- Si0.5Ge0.5(100)-p(2×2) (clean, asymmetric-dimer model), C atom (in C2H6N; bonded to 3 H and N; one of 2 alike) of reacted Sn(NMe2)4 (split into C6H18N3Sn (on Ge and Si) and C2H6N (on Si)), coverage 0.82 per nm²: r2SCAN on r2SCAN+rVV10 geometries (remark: one random arrangement of the alloy; other products may be lower) Bader charge on C in the ground state 0.31 e, q_Bader(C) with the core hole (hole charge included) -0.78 e, Bader electrons gained by the adsorbate upon core-hole creation (overestimates the charge transfer) 0.14, full span of initial-state C 1s XPS shifts within the set of like atoms (highest − lowest) 0.20 eV
- α-Al2O3 in R-3c, K on Al's site: hybrid DFT (HSE06) (remark: the host's gap may be too narrow) transition level ε(2+/+) measured from the VBM 0.32 eV, transition level ε(2+/+) measured down from the CBM 7.80 eV, transition level ε(+/0) measured from the VBM 1.49 eV, transition level ε(+/0) measured down from the CBM 6.63 eV, transition level ε(0/-) measured from the VBM 1.77 eV, transition level ε(0/-) measured down from the CBM 6.35 eV
- protonolysis reaction Sn(OH)Cl3(g) + H2O(g) → Sn(OH)2Cl2(g) + HCl(g): PW6B95-D3(BJ)//ωB97X-D3(BJ) (remark: the same calculation in ωB97M-V missed its lab check on activation energies; the saddle lies below the separated products) enthalpic barrier at 298 K from infinitely separated reactants along the singlet reaction path 50.3 kJ mol⁻¹
- glassy InGaZnO4, O atom (bonded to 1 In, 1 Ga and 1 Zn; 2.67 Å from the defect) at interstitial H (charge +1; as a hydroxyl; nearest metals Ga at 2.6 Å, In at 2.7 Å, In at 2.7 Å, Ga at 3.0 Å and Zn at 3.4 Å): DFT (r2SCAN) (remark: such values missed their lab check; a learned potential made the glass; includes a lasting rearrangement of the glass) C_Q (e²qQ/h) of ¹⁷O 5.38 MHz, EFG asymmetry parameter η 0.06